Simulation summary

Si(100)(2×1)-H (one H atop each dimer atom) with 5.1 I per nm² substituted for H, reaction H(surface) + 1/2 I2(g) → I(surface) + 1/2 H2(g), cell area 1.18 nm²
functional: HSE06//r²SCAN+rVV10
remark: r2SCAN+rVV10 missed its lab check on metals
integral reaction energy at this coverage, averaged from zero coverage: -0.70 eV

β-Si3N4(0001) terminated by 6.0 OH and 6.0 NH per nm², after substitution of 2.0 OH per nm² by F, reaction OH(surface) + 1/2 F2(g) → F(surface) + 1/2 O2(g) + 1/2 H2(g), cell area 1.50 nm²
functional: r²SCAN+rVV10
remark: not checked against measurements; the starting surface has a lower form
integral reaction energy at this coverage, averaged from zero coverage: -0.73 eV